First-principles data

crystal & symmetry & case & functional & remark & result & experiment \\
\hline
CZSiS & Pc & -1.2% (100) biaxial strain & DFT (r2SCAN) & - & softest optical mode frequency at q = 0 (negative if unstable) 69.11 cm-1; ε∞ (isotropic average) 6.764; mean long-wavelength refractive index 2.601 & - \\
Sr4GeTeI2 & P2/m & uniaxial [100] strain of -1.5% & DFT (PBEsol) & - & softest optical mode frequency at q = 0 (negative if unstable) 41.01 cm-1 & - \\
ZnFe2Y & R3m & - & PET-OMat-S (machine-learned potential) & - & softest optical mode frequency at q = 0 (negative if unstable) 108.0 cm-1 & - \\
Ta3Nb & Immm & under 8 GPa pressure & DFT (PBEsol) & - & softest optical mode frequency at q = 0 (negative if unstable) 107.7 cm-1 & - \\
BaBO3 & P1 & - & DFT (PBEsol) & - & softest optical mode frequency at q = 0 (negative if unstable) 51.94 cm-1; ε∞ (isotropic average) 2.987; mean long-wavelength refractive index 1.728 & - \\
gallium(III) nitride & P4_2/mnm & - & DFT (r2SCAN) & - & softest optical mode frequency at q = 0 (negative if unstable) 81.42 cm-1; isotropic average of the lattice thermal conductivity tensor at 300 K 148.3 W/m·K; lattice contribution to the thermal conductivity normal to the c axis at 300 K 133.6 W/m·K; lattice thermal conductivity κL along c at 300 K 177.6 W/m·K; orientation-averaged phonon thermal conductivity at 300 K for isotopically pure material 159.9 W/m·K & GaN (P63mc): thermal conductivity = 2 W/(cm K) (300 K), thermal conductivity = 2 W/(cm K) (single crystal, 1e+18 carriers per cm³, in the basal plane, 298 K, n-type, laser flash), thermal conductivity = 200 W/(m K) (along c) \\
Al2In2P3Sb & R3m & fixed Ga2Al2P3Sb cell & DFT (r2SCAN) & - & softest optical mode frequency at q = 0 (negative if unstable) 30.66 cm-1 & - \\
TlAsSe2 & R3m & fixed TlAsTe2 cell & DFT (PBEsol) & - & softest optical mode frequency at q = 0 (negative if unstable) -31.19 cm-1 & - \\
Ga2Rh3Ba & P6/mmm & - & SevenNet-0 (machine-learned potential) & - & softest optical mode frequency at q = 0 (negative if unstable) 40.77 cm-1 & - \\
LiCuAl2Te4 & I-4 & - & DFT (PBEsol) & - & softest optical mode frequency at q = 0 (negative if unstable) 50.50 cm-1; ε∞ (isotropic average) 8.146; mean long-wavelength refractive index 2.854; linear birefringence (e-ray index minus o-ray index) 0.000 & - \\
tungsten diarsenide & P-6m2 & - & DFT (PBEsol) & - & softest optical mode frequency at q = 0 (negative if unstable) 180.0 cm-1 & - \\
Ge5Si3 & Cm & +2% (010) biaxial strain & GFN1-xTB (tight binding) & - & softest optical mode frequency at q = 0 (negative if unstable) 62.11 cm-1 & - \\
Ge3Si11 & R3m & - & hybrid DFT (HSE06) & - & softest optical mode frequency at q = 0 (negative if unstable) 56.16 cm-1 & - \\
Hg4SSe3 & Cm & - & Stillinger-Weber (force field) & - & softest optical mode frequency at q = 0 (negative if unstable) 47.17 cm-1 & - \\
InAl7N5AsP2 & Pm & +2% uniaxial strain along [010], other dimensions held & PET-OMAD-S (machine-learned potential) & - & softest optical mode frequency at q = 0 (negative if unstable) 61.80 cm-1 & - \\
yttrium orthoniobate & C2/m & - & DFT (PBEsol) & - & softest optical mode frequency at q = 0 (negative if unstable) -31.75 cm-1; ε∞ (isotropic average) 4.315; mean long-wavelength refractive index 2.077 & - \\
Nb2Mn3Si & R-3m & - & hybrid DFT (HSE06) & doubtful: the cells may be in different spin or electronic states, so their differences needn't come from the stated change & softest optical mode frequency at q = 0 (negative if unstable) 61.95 cm-1 & - \\
Ti3S & R-3c & - & DFT (r2SCAN) & - & softest optical mode frequency at q = 0 (negative if unstable) 23.48 cm-1 & - \\
TlLiS & P3m1 & +3.38% [0001]/[1-100] shear strain & DFT (PBEsol) & - & softest optical mode frequency at q = 0 (negative if unstable) 106.0 cm-1; ε∞ (isotropic average) 7.448; mean long-wavelength refractive index 2.729 & - \\
InPt2Mg & I4/mmm & - & DFT (LDA) & - & softest optical mode frequency at q = 0 (negative if unstable) 85.00 cm-1 & - \\
cassiterite (stannic oxide) & - & +3% (100) biaxial strain & hybrid DFT (HSE06) & - & softest optical mode frequency at q = 0 (negative if unstable) 149.1 cm-1 & - \\
YLaIn4 & F-43m & - & PET-MAD-S 1.6 (machine-learned potential) & - & softest optical mode frequency at q = 0 (negative if unstable) 52.02 cm-1 & - \\
InCuNi2 & Pmmm & - & DFT (PBEsol) & - & softest optical mode frequency at q = 0 (negative if unstable) 131.6 cm-1 & - \\
chalcopyrite-type zinc tin antimonide & - & (001) in-plane biaxial strain of +3.6%, no out-of-plane cell relaxation & optPBE-vdW & - & softest optical mode frequency at q = 0 (negative if unstable) 46.34 cm-1 & - \\
In2BaO4 & I4_1/amd & - & hybrid DFT (HSE06) & - & softest optical mode frequency at q = 0 (negative if unstable) 102.9 cm-1 & - \\
GaZr3 & Pm-3n & - & SG4 & - & softest optical mode frequency at q = 0 (negative if unstable) 120.0 cm-1 & - \\
SbCl2Br & P1 & - & DFT (LDA) & - & softest optical mode frequency at q = 0 (negative if unstable) 47.37 cm-1 & - \\
TiSi3C4 & R3m & under 8 GPa pressure & DFT (r2SCAN) & - & softest optical mode frequency at q = 0 (negative if unstable) 110.5 cm-1; isotropic average of the lattice thermal conductivity tensor at 300 K 147.9 W/m·K; lattice contribution to the thermal conductivity normal to the c axis at 300 K 199.1 W/m·K; orientation-averaged phonon thermal conductivity at 300 K for isotopically pure material 171.4 W/m·K & - \\
Co2YCaGe2 & P-3m1 & - & PET-OMat-S (machine-learned potential) & doubtful: it relaxed to a cell whose proportions differ from the given one's by over 8% & softest optical mode frequency at q = 0 (negative if unstable) 84.45 cm-1 & - \\
BaSe2S & P-421m & -3% uniaxial strain along [100] & DFT (r2SCAN) & - & softest optical mode frequency at q = 0 (negative if unstable) 64.64 cm-1 & - \\
diphosphorus triselenide & P-3m1 & - & rev-vdW-DF2 & - & softest optical mode frequency at q = 0 (negative if unstable) 58.34 cm-1 & - \\
SrCs2F4 & I4/mmm & -0.5% (001) biaxial strain & DFT (PBEsol) & - & softest optical mode frequency at q = 0 (negative if unstable) 16.04 cm-1; ε∞ (isotropic average) 2.294; mean long-wavelength refractive index 1.514; linear birefringence (e-ray index minus o-ray index) 0.018 & - \\